Q: What does PBEsol+DMFT give for hexagonal Ru3Ir (space group P63/mmc)?
A: The theoretical band gap is 0.0 eV.

Q: What does vdW-DF2 give for Sn3SbO4F3 (space group R3)?
A: The theoretical band gap is 2.1 eV.

Q: What does vdW-DF give for tetragonal ordered Cs1.5K0.5Te (space group P-4m2)?
A: The theoretical band gap is 1.7 eV.

Task: estimate the HSE06 hybrid DFT result for TiRu3Al2 (space group Cmmm).
Answer: theoretical band gap 0.0 eV

Task: estimate the HSE06 hybrid DFT result for AgInSTe (space group I212121).
Answer: theoretical band gap 1.2 eV

Q: What does HSE06 hybrid DFT give for tetragonal NbRb2SeCl5 (space group I4mm) (at 6 GPa)?
A: The theoretical band gap is 2.2 eV.

Q: What does DFT (PBEsol) give for hexagonal CuBaGe (space group P63/mmc)?
A: The theoretical band gap is 0.0 eV.

Task: estimate the DSH result for monoclinic Al3Ag2LiO6 (space group C2/m) (on the lattice of LiAg2Ga3O6).
Answer: theoretical band gap 4.1 eV

Task: estimate the sX-LDA result for CaLa2Ga3 (space group P4/mmm).
Answer: theoretical band gap 0.0 eV

Q: What does TPSSh give for monoclinic Cd4S2SeTe (space group Cm)?
A: The theoretical band gap is 1.3 eV.

Q: What does DFT (PBEsol) give for monoclinic AlInBP3 (space group Cm) (+1.2% uniaxial strain along [010])?
A: The theoretical band gap is 0.5 eV.

Task: estimate the HSE06 hybrid DFT result for orthorhombic InScY2N4 (space group Cmmm) (at 2.5 GPa).
Answer: theoretical band gap 1.9 eV